formula	space group	case	method	result	experimental value
tetragonal LiLa2AgTe4	P-4	-	r2SCAN+rVV10	total magnetic moment per atom 0.0 μB/atom	-
monoclinic Ag2SiO3	C2/c	-	DFT (r2SCAN)	density ρ 5.39 g/cm3; energy above the convex hull of competing phases 18 meV/atom; cohesive energy Ec 4.71 eV atom⁻¹	Ag2SiO3 (orthorhombic, P212121): density = 6070 kg/m³
trigonal Hf4Se7S	P3m1	-	hybrid DFT (HSE06)	theoretical energy gap 1.2 eV	-
RhOsSbTeS2	P21	(102) surface	r2SCAN+rVV10	γ_surf 1.4 J m-2	-